First-principles data

1. 4H-SiC slab with SiO2-covered polar surfaces, interstitial C (charge 0; 2.4 Å into the 4H-SiC from the interface at the C face (000-1) of 4H-SiC; nearest its centre are C at 0.0 Å, C at 1.4 Å and C at 1.5 Å) in a stack: PBEsol on HSE06 geometries (remark: atoms' shifts narrowly missed their lab check; one small model of the interface) initial-state C 1s BE with the defect minus that without it, for one atom 3.2 Å from the defect center 0.07 eV, initial-state Si 2p BE with the defect minus that without it, for one atom 3.3 Å from the defect center 0.02 eV, initial-state C 1s BE with the defect minus that without it, for one atom 3.4 Å from the defect center 0.03 eV
2. phosphosilicate glass (P/Si molar ratio 0.125, simulated as Si32P4O74), reaction P-O + NH3 → P-NH2 + H-O of one molecule with one P-O bond, in the pre-reaction complex at a representative 1.57 Å P–O bond, attacked P coordinated by 4 O, leaving O by 1 P and 1 Si at 134° to the bond: r2SCAN+rVV10 (remark: the glass is a bond-switching model) distance between the attacked P and the leaving O 1.57 angstrom, r(P_attacked–N_molecule) 5.43 angstrom, distance between the N of the molecule and the transferred H 1.02 angstrom, leaving O–transferred H separation 5.97 angstrom
3. ZrN (zirconium nitride) (Fm-3m), sheared along [11-2] on (111), cell otherwise free to relax: RPBE shear component of the Cauchy stress at an imposed shear strain of 21% 28.8 GPa, shear component of the Cauchy stress at an imposed shear strain of 24.5% 31.5 GPa
4. HfO2:Nd (Pca2₁, 6.25% cation-site substitution, 1.56% of O sites vacant for charge balance), (111) film, εxx = εyy = 0%, single SQS cell (Hf30Nd2O63): r2SCAN+rVV10 volume per cation 33.70 Å3, average polar anion displacement relative to the fluorite structure 0.275 angstrom, mean biaxial stress (tension positive) 0.2 GPa